First-principles data

formula; symmetry; case; theory; remark; result
amorphous SiO2 with 1.4 free OH per nm²; -; ligand transfer O* + SOBr2 → O-SOBr* + Br*, which hands Br to a top Si atom (originally bonded to 4 O), 1.45 nm² cell; r²SCAN+rVV10; "one patch of a glass that a learned potential made; the site is in a strained three-membered ring; the surface is metastable, as it has a lower form"; "length of the new Br-Si bond in the product 2.24 Å; length of the new S-O bond in the product 1.63 Å"
Ge; -; arsenic-carbon pair (As_Ge–C_Ge), total spin moment of 0 μB in the +1 charge state and 1 μB in the 0 charge state; HISS; "a lower electronic state was found; the pair isn't bound at some charges; one vibration describes it poorly; such values missed their lab check"; "Huang Rhys factor (charge +1, from the geometry of charge 0) 29; effective phonon energy (charge +1, along the +1/0 configuration coordinate) 28 meV; effective phonon energy (charge 0, along the +1/0 configuration coordinate) 16 meV"
uncovered TiN(100) surface; -; reaction TaCl5 → TaCl4* + Cl* (dissociative adsorption), 1.16 nm² supercell; transition-state theory on r²SCAN+rVV10; this method missed its lab check on barriers; "log10 of the rate constant of crossing the barrier in s⁻¹ (from the adsorbed state, 100 °C) -1.2; log10 of the rate constant of crossing the barrier in s⁻¹ (from the adsorbed state, 200 °C) 1.7; log10 of the rate constant of crossing the barrier in s⁻¹ (from the adsorbed state, 300 °C) 3.7; log10 of the rate constant of crossing the barrier in s⁻¹ (from the adsorbed state, 400 °C) 5.0"
organosilicate glass (SiCOH) with 25% of the bridging O atoms replaced by CH2 (Si32C16O48H32 supercell); -; reaction Si-C + H2S → Si-SH + H-C of one molecule with one Si-C bond, one typical bond, r = 1.86 Å, θ(Si–C–X) = 107°/110°/115°, nearest neighbors of attacked Si: 2 O and 2 C, of leaving C: 2 H and 2 Si; PBE0-D3(BJ) on r²SCAN+rVV10 geometries; "not checked against measurements; the glass is a bond-switching model"; energy of the molecule beside the bond before it reacts (relative to the free gas and the empty glass) -0.51 eV
Si; -; sulfur-hydrogen pair (S_Si–H_i), defect charge 0, electron spin 1/2, point symmetry close to C_3v; HSE; the cell is far too small for this state; "net spin on all the H atoms 0.00 electrons; net spin on all the S atoms 0.04 electrons; net spin on all the Si atoms 0.95 electrons"
ferroelectric orthorhombic HfO2; -; titanium-vacancy pair (Ti_Hf–V_O), charge +1, spin 1/2, on the O site with 4 Hf at a mean 2.18 Å, about C1 symmetry, nucleus: Ti with 6 O at 1.91 to 2.30 Å, part of the defect and with the most spin; r²SCAN on HSE06 geometries; "transition-metal guests' couplings missed their lab check; the electron may be partly the host's own; the orbital term is left out, and may be large; in a test radical the isotropic part was over 25% off the all-electron value"; axial ⁴⁷Ti hyperfine coupling b (A∥ = a + 2b) 12.3 MHz
CH3CH2CCHCHCHCH* → CH3CH2CCHCCHCH* + H* on Co/Si-terminated CoSi2(110); -; -; RPBE//rev-vdW-DF2; not checked against measurements; reaction energy (each species adsorbed separately) -0.74 eV
amorphous mixed oxide of indium, gallium and zinc in the atomic proportions 2:1:2; -; O atom (bonded to 1 In, 1 Ga and 1 Zn at 1.86 to 2.07 Å), pristine, quenched model 6; r²SCAN with semicore states; "such values missed their lab check; a learned potential made the glass"; quadrupole coupling C_Q of ¹⁷O 5.75 MHz
In-Zn-O in the amorphous phase (In:Zn at. ratio 2:1); -; "Zn atom (neighbours O at 1.87, 1.95 and 2.16 Å; H at 1.60 Å; nearest metal Zn at 2.61 Å; 1.6 Å from the defect) at an O vacancy holding two H (charge 0; as two H on metals; the missing O was bonded to 1 In and 2 Zn; nearest metals Zn at 2.0 Å, In at 2.1 Å, Zn at 2.3 Å, In at 3.4 Å and In at 3.4 Å)"; LAK on r²SCAN geometries; "such values missed their lab check; a learned potential made the glass"; "quadrupole coupling C_Q of ⁶⁷Zn -31.7 MHz; field-gradient asymmetry η 0.59"
polar orthorhombic (Pca21) ZrO2 with C on 1.56% of the anion sites and compensating vacancies on 1.56% of the O sites; -; mechanically free, Zr32CO62 cell, lowest of the unconstrained pathways found for reversing the polarization of 32 formula units; r²SCAN+rVV10; "not checked against measurements; its saddle is one of uniform reversal"; switching barrier 15.5 meV per formula unit
a bilayer of MoSSe (Se-Mo-S from the bottom) on MoSSe (S-Mo-Se from the bottom) in AbA BcB stacking; -; at +4% biaxial strain, sites lettered from the bottom, anions in capitals; r²SCAN+rVV10; not checked against measurements; "interlayer spacing between the facing atomic planes 3.235 Å; electrostatic potential step (vacuum above minus below) -49.8 mV; interlayer shear mode of rigid layers 18.5 cm-1; interlayer breathing mode of rigid layers 31.5 cm-1; splitting of the top two valence bands at K 55 meV; mean electrostatic potential at the upper layer's atoms minus the lower's -48.1 mV"
4-layer GaS with AbbA BccB CbbC AccA stacking; -; anion positions in capital letters, lowest atomic plane first; DFT-LDA; not checked against measurements; "mean electrostatic potential at layer 2's atoms minus layer 1's (from the bottom) -17.4 mV; mean electrostatic potential at layer 3's atoms minus layer 2's (from the bottom) 0.0 mV; mean electrostatic potential at layer 4's atoms minus layer 3's (from the bottom) 17.4 mV"
Ga-Zn-O in the amorphous phase (Ga:Zn at. ratio 1:1); -; "Ga atom (bonded to 5 O; to 4 O without the defect; 3.37 Å from the defect) at an O vacancy (charge +2; the missing O was bonded to 2 Ga and 1 Zn; nearest metals Zn at 1.5 Å, Ga at 2.1 Å, Ga at 2.9 Å, Zn at 3.1 Å and Ga at 3.3 Å)"; HSE06 on r²SCAN geometries; "such values missed their lab check; a learned potential made the glass; includes a lasting rearrangement of the glass"; quadrupole coupling C_Q of ⁷¹Ga 20.0 MHz
β-Ga2O3; C2/m; F on O's site next to Mg on Ga's site, charge +1, spin 1/2, on the O site with 3 Ga at a mean 1.91 Å and the Ga site with 6 O at a mean 2.00 Å, about C1 symmetry, nucleus: Mg with 5 O at 1.96 to 2.13 Å and 1 F at 2.11 Å, part of the defect, 2.13 Å from the atom with the most spin; r²SCAN on HSE06 geometries; the isotropic part lacks core polarization; "isotropic ²⁵Mg hyperfine coupling a 2.18 MHz; axial ²⁵Mg hyperfine coupling b (A∥ = a + 2b) -0.20 MHz"
Ru(0001) slab with an ordered (2×2) overlayer of O adatoms in threefold hcp positions (¼ monolayer); -; intact adsorbed SiH3(NEt2), coverage 0.99 × 10¹⁴ cm⁻²; r²SCAN on r²SCAN+rVV10 geometries; at best metastable, as a reacted form is lower; work function with the adsorbate 4.32 eV
α-Al2O3; No. 167; rhenium at the aluminum position (Re_Al), charge +4, atom: Al with 6 O at 1.76 to 2.20 Å, 2.9 Å from the defect; r²SCAN ΔSCF; such values missed their lab check, which had only other elements; "core-level Al 2p binding-energy shift (relative to the perfect crystal) 2.05 eV; initial-state part of the Al 2p shift (relative to the perfect crystal) 2.09 eV; final-state (screening) part of the Al 2p shift (relative to the perfect crystal) -0.04 eV"